ordered In₁.₅Ga₀.₅O₃ (Pna2₁) was studied in HSE06, where its computed lowest direct bandgap equals 2.88 eV and its computed Eg^SOC equals 2.88 eV.

Rh₄Pd₂Pt(0001) surface (R-3m) was studied in RPBE, where its DFT-RPBE CO adsorption energy equals -1.17 eV.

Within r2SCAN+U, Cu2Ti3O7 (P-1) is found to have a volume per atom of 12.3 Å³ per atom.

MgNiPt₅Au₃ (C2/m) was studied in r²SCAN, where its volume per atom equals 15.6 Å³ per atom.

Within r²SCAN, Ba₂Au₂Ge (Cmcm) is found to have a modulus of rigidity (G) of 14 GPa and a Young modulus of 37 GPa.

NaTaSi2P4 (R3m) was studied in r²SCAN, where its volume per atom equals 18.7 Å³ per atom.

Within r2SCAN+U, Fe2O(PO4) (C2/c) is found to have a density ρ of 4.11 g/cm^3 and a formation energy ΔEcp relative to the most competing phases of 2 meV per atom. In the lab, Fe2O(PO4) (α, Pnma) shows a density of 4.039 g/cm³ (single crystal).

Ca₃Au (Pnma) was studied in r²SCAN, where its modulus of rigidity (G) equals 11 GPa and its Young modulus equals 28 GPa.

Ca₂Pd₃O₅ (Cccm) was studied in r²SCAN, where its modulus of rigidity (G) equals 61 GPa and its Young modulus equals 162 GPa.

Within HSE06, MgAl₂SiN₄ (P2₁) is found to have a computed lowest direct bandgap of 5.52 eV.

V₄S₅ (C2/m) was studied in r²SCAN, where its E_f equals -1.24 eV per atom.

PbW₂O₈ (P2₁3) was studied in HSE06, where its computed band gap equals 4.07 eV.

Sc₁₅VRu₈OsPt₇ (Cm) was studied in r²SCAN, where its formation energy ΔEcp relative to the most competing phases equals 46 meV per atom.

Ba₄SnO₆(11-20) surface (R-3c) was studied in r²SCAN, where its VBM depth below vacuum equals 3.63 eV.

The (010) face of tsumgallite (GaO(OH)) was studied in r2SCAN+rVV10, where its IE (semilocal DFT) equals 7.92 eV and its χ (semilocal DFT) equals 3.44 eV.

RhSeCl (R3m) was studied in r2SCAN+rVV10, where its bulk modulus B0 equals 39 GPa.

Within HSE06 with spin-orbit coupling, Bi2MgTe4 (C2/m) is found to have a ΔEg (smallest vertical gap minus band gap, HSE06 with SOC) of 0.07 eV and a HSE06 energy gap without minus with spin-orbit interaction of 0.89 eV.

AgBi₄ReO₁₀ (P-1) was studied in HSE06 (remark: with spin-orbit coupling), where its formation energy ΔEcp relative to the most competing phases equals 103 meV per atom.

BeGa2SnP4 (I-4) was studied in r²SCAN, where its volume per atom equals 20.1 Å³ per atom.

Within r²SCAN, Ba2PtScO3 (P4/nmm) is found to have an E_f of -2.70 eV per atom.

Within HSE06, CsCaGeTe₃ (P-31m) is found to have a computed lowest direct bandgap of 2.47 eV and a computed Eg^SOC of 2.05 eV.

Within r2SCAN+U+rVV10, LuWO4 (P2/c) is found to have a highest magnetic moment on any atom of 0.39 μB, a magnetization of 0.00 T and an E(lowest non-FM order) − E(FM) of -2 meV per magnetic atom.

KNb₂O₅ (Cmcm) was studied in r²SCAN, where its density ρ equals 4.51 g/cm^3, its formation energy ΔEcp relative to the most competing phases equals 95 meV per atom, its cohesive energy of the solid equals 6.18 eV per atom and its DOS at EF equals 0.18 per eV per atom.

Zr₆Te₅ (Amm2) was studied in r2SCAN+rVV10, where its magnetic moment per atom equals 0.00 μ_B/atom.

NaCaZrTaO₆ (P2₁) was studied in r²SCAN, where its magnetic moment per atom equals 0.00 μ_B/atom.

Within r²SCAN, a neutral indium monovacancy in ScRh₅In₄ (C2/m) is found to have a net magnetic moment of the vacancy supercell relative to the pristine supercell of 0.00 μB.

Li₄Cu₂SbAsS₈(101) surface (P-4) was studied in r²SCAN, where its surface energy γ equals 0.40 J m-2.

Within r²SCAN, BaYPd₄Ge₂Si₂(001) surface (P4/mmm) is found to have a surface energy γ of 0.80 J m-2.

Within r2SCAN+rVV10, InBrF₂ (I4₁/amd) is found to have a volume per atom of 24.8 Å³ per atom.

SrReO₄(001) surface (I4₁/a) was studied in r²SCAN (remark: on (001), next to O, Re and Sr), where its energy barrier for H₂ dissociation from the molecularly adsorbed state (r²SCAN) equals 1.45 eV, its r2SCAN activation energy for H₂ dissociation from the gas phase equals 1.35 eV and its ETS(H₂ dissociation, r²SCAN) equals 1.35 eV.

CaBi₂O₅ (Pbca) was studied in r²SCAN, where its modulus of rigidity (G) equals 40 GPa and its Young modulus equals 104 GPa.

Within r²SCAN, Rb₂HfO₂(O₂) (C2/c) is found to have a density ρ of 5.47 g/cm^3, a formation energy ΔEcp relative to the most competing phases of 20 meV per atom and a cohesive energy of the solid of 5.09 eV per atom.